Calculated properties

triclinic Ag6CoF12 (space group #2) by r2SCAN+U -> vibrational free energy at 50 K 34 meV atom⁻¹, vibrational free energy at 100 K 30 meV atom⁻¹, vibrational free energy at 200 K 10 meV atom⁻¹, vibrational free energy at 298 K -20 meV atom⁻¹, vibrational free energy at 600 K -155 meV atom⁻¹, vibrational free energy at 1000 K -392 meV atom⁻¹
primitive tetragonal B4DyRh4 by DFT (r2SCAN) -> vibrational free energy at 50 K 53 meV atom⁻¹, vibrational free energy at 100 K 51 meV atom⁻¹, vibrational free energy at 200 K 38 meV atom⁻¹, vibrational free energy at 298 K 17 meV atom⁻¹, vibrational free energy at 600 K -88 meV atom⁻¹, vibrational free energy at 1000 K -283 meV atom⁻¹
NaLiSiF6 (space group P312) by DFT (r2SCAN) -> vibrational free energy at 50 K 68 meV atom⁻¹, vibrational free energy at 100 K 66 meV atom⁻¹, vibrational free energy at 200 K 57 meV atom⁻¹, vibrational free energy at 298 K 40 meV atom⁻¹, vibrational free energy at 600 K -46 meV atom⁻¹, vibrational free energy at 1000 K -215 meV atom⁻¹
BaNiGe (space group Pnma) by DFT (r2SCAN) -> vibrational free energy at 50 K 24 meV atom⁻¹, vibrational free energy at 100 K 18 meV atom⁻¹, vibrational free energy at 200 K -8 meV atom⁻¹, vibrational free energy at 298 K -45 meV atom⁻¹, vibrational free energy at 600 K -202 meV atom⁻¹, vibrational free energy at 1000 K -469 meV atom⁻¹
rhombohedral BiCaF6 (space group #148) by DFT (r2SCAN) -> vibrational free energy at 50 K 39 meV atom⁻¹, vibrational free energy at 100 K 35 meV atom⁻¹, vibrational free energy at 200 K 16 meV atom⁻¹, vibrational free energy at 298 K -12 meV atom⁻¹, vibrational free energy at 600 K -140 meV atom⁻¹, vibrational free energy at 1000 K -368 meV atom⁻¹
ZnGaAlSe4 (space group I-4) by DFT (r2SCAN) -> vibrational free energy at 50 K 32 meV atom⁻¹, vibrational free energy at 100 K 28 meV atom⁻¹, vibrational free energy at 200 K 9 meV atom⁻¹, vibrational free energy at 298 K -22 meV atom⁻¹, vibrational free energy at 600 K -157 meV atom⁻¹, vibrational free energy at 1000 K -395 meV atom⁻¹
ZnPtTeO6 (space group P42nm) by DFT (r2SCAN) -> vibrational free energy at 50 K 72 meV atom⁻¹, vibrational free energy at 100 K 71 meV atom⁻¹, vibrational free energy at 200 K 63 meV atom⁻¹, vibrational free energy at 298 K 49 meV atom⁻¹, vibrational free energy at 600 K -31 meV atom⁻¹, vibrational free energy at 1000 K -192 meV atom⁻¹
InNbO4 (space group Pnc2) by DFT (r2SCAN) -> vibrational free energy at 50 K 68 meV atom⁻¹, vibrational free energy at 100 K 66 meV atom⁻¹, vibrational free energy at 200 K 58 meV atom⁻¹, vibrational free energy at 298 K 42 meV atom⁻¹, vibrational free energy at 600 K -42 meV atom⁻¹, vibrational free energy at 1000 K -209 meV atom⁻¹
monoclinic C10H18N2O6Zn2 (space group #14) by r2SCAN+rVV10 -> vibrational free energy at 50 K 216 meV atom⁻¹, vibrational free energy at 100 K 216 meV atom⁻¹, vibrational free energy at 200 K 211 meV atom⁻¹, vibrational free energy at 298 K 203 meV atom⁻¹, vibrational free energy at 600 K 161 meV atom⁻¹, vibrational free energy at 1000 K 69 meV atom⁻¹
Cs2Cd(SeO3)2 (space group R-3m) by DFT (r2SCAN) -> vibrational free energy at 50 K 52 meV atom⁻¹, vibrational free energy at 100 K 47 meV atom⁻¹, vibrational free energy at 200 K 30 meV atom⁻¹, vibrational free energy at 298 K 3 meV atom⁻¹, vibrational free energy at 600 K -118 meV atom⁻¹, vibrational free energy at 1000 K -333 meV atom⁻¹
monoclinic BaFeNi3O8 (space group #12) by r2SCAN+U -> vibrational free energy at 50 K 74 meV atom⁻¹, vibrational free energy at 100 K 72 meV atom⁻¹, vibrational free energy at 200 K 65 meV atom⁻¹, vibrational free energy at 298 K 51 meV atom⁻¹, vibrational free energy at 600 K -27 meV atom⁻¹, vibrational free energy at 1000 K -184 meV atom⁻¹
rhombohedral Cd2NaP3Zn2 (space group #166) by DFT (r2SCAN) -> vibrational free energy at 50 K 31 meV atom⁻¹, vibrational free energy at 100 K 26 meV atom⁻¹, vibrational free energy at 200 K 5 meV atom⁻¹, vibrational free energy at 298 K -27 meV atom⁻¹, vibrational free energy at 600 K -167 meV atom⁻¹, vibrational free energy at 1000 K -412 meV atom⁻¹
Fe3Co3Si2 (space group R3m) by DFT (r2SCAN) -> vibrational free energy at 50 K 48 meV atom⁻¹, vibrational free energy at 100 K 47 meV atom⁻¹, vibrational free energy at 200 K 38 meV atom⁻¹, vibrational free energy at 298 K 19 meV atom⁻¹, vibrational free energy at 600 K -78 meV atom⁻¹, vibrational free energy at 1000 K -265 meV atom⁻¹
cubic AlNbV2 (space group #225) by DFT (r2SCAN) -> vibrational free energy at 50 K 43 meV atom⁻¹, vibrational free energy at 100 K 42 meV atom⁻¹, vibrational free energy at 200 K 30 meV atom⁻¹, vibrational free energy at 298 K 9 meV atom⁻¹, vibrational free energy at 600 K -97 meV atom⁻¹, vibrational free energy at 1000 K -296 meV atom⁻¹
orthorhombic O5Sc2Ti (space group #62) by DFT (r2SCAN) -> vibrational free energy at 50 K 69 meV atom⁻¹, vibrational free energy at 100 K 68 meV atom⁻¹, vibrational free energy at 200 K 60 meV atom⁻¹, vibrational free energy at 298 K 46 meV atom⁻¹, vibrational free energy at 600 K -35 meV atom⁻¹, vibrational free energy at 1000 K -198 meV atom⁻¹
orthorhombic CTa2 (space group #62) by DFT (r2SCAN) -> vibrational free energy at 50 K 60 meV atom⁻¹, vibrational free energy at 100 K 58 meV atom⁻¹, vibrational free energy at 200 K 45 meV atom⁻¹, vibrational free energy at 298 K 25 meV atom⁻¹, vibrational free energy at 600 K -76 meV atom⁻¹, vibrational free energy at 1000 K -265 meV atom⁻¹